Simulation summary

compound	symmetry	theory	In quadrupolar coupling magnitude [MHz]	maximum indium nuclear quadrupole resonance (NQR) frequency [MHz]
Ca1 In3 Sc5	#193	r2SCAN	81.8	12.5